First-principles data

LAK on r2SCAN geometries run on amorphous InGaZnO4 of low density (4.75 g/cm³), O atom (neighbours Ga at 1.86 Å (which has 4 O), In at 2.04 Å (5 O), In at 2.12 Å (4 O); 2.6 Å from the defect) at an O vacancy holding one H (charge 0; as H on metal; the missing O was bonded to 2 In and 1 Ga; nearest metals Ga at 1.7 Å, In at 2.7 Å, Zn at 3.3 Å, Ga at 3.3 Å and In at 3.4 Å) (remark: a learned potential made the glass) finished: net s spin on the atom (in its PAW sphere) = 0.006 electrons, net p spin on the atom (in its PAW sphere) = 0.053 electrons
HSE06 on r2SCAN geometries run on amorphous phase of In-Ga-Zn-O with 1:1:2 cation stoichiometry, O atom (neighbours Zn at 1.89 Å (which has 3 O), Zn at 1.95 Å (4 O), In at 2.14 Å (5 O); 3.33 Å from the defect) at an O vacancy (charge +1; the missing O was bonded to 1 In, 1 Ga and 2 Zn; nearest metals Zn at 1.8 Å, Zn at 2.1 Å, In at 2.1 Å, Ga at 2.4 Å and Zn at 3.5 Å) (remark: a learned potential made the glass; it may ionize in a larger cell; this form is never the stable one in HSE06) finished: net s spin on the atom (in its PAW sphere) = 0.005 electrons, net p spin on the atom (in its PAW sphere) = 0.047 electrons
DFT-r2SCAN run on amorphous In-Ga-Zn oxide (In:Ga:Zn = 1:3:6), O atom (neighbours Zn at 1.92 Å (which has 5 O), Zn at 1.94 Å (4 O), Zn at 1.99 Å (5 O), Zn at 2.00 Å (5 O); 2.33 Å from the defect) at interstitial H (charge 0; as H on metal; nearest metals Zn at 1.8 Å, Zn at 2.4 Å, Ga at 2.7 Å, Ga at 2.8 Å and In at 3.3 Å) (remark: a learned potential made the glass; the structure isn't a minimum in HSE06; this form is never the stable one in HSE06) finished: net s spin on the atom (in its PAW sphere) = 0.007 electrons, net p spin on the atom (in its PAW sphere) = 0.124 electrons
LAK on r2SCAN geometries run on amorphous phase of In-Ga-Zn-O with 1:1:4 cation stoichiometry, O atom (neighbours Zn at 2.00 Å (which has 4 O), Zn at 2.07 Å (4 O), In at 2.09 Å (5 O), In at 2.19 Å (6 O); 3.06 Å from the defect) at an O vacancy (charge +1; the missing O was bonded to 1 In, 1 Ga and 1 Zn; nearest metals In at 1.9 Å, Zn at 2.2 Å, Ga at 2.8 Å, Zn at 3.1 Å and Zn at 3.3 Å) (remark: a learned potential made the glass; it may ionize in a larger cell; this form is never the stable one in HSE06) finished: net s spin on the atom (in its PAW sphere) = 0.006 electrons, net p spin on the atom (in its PAW sphere) = 0.049 electrons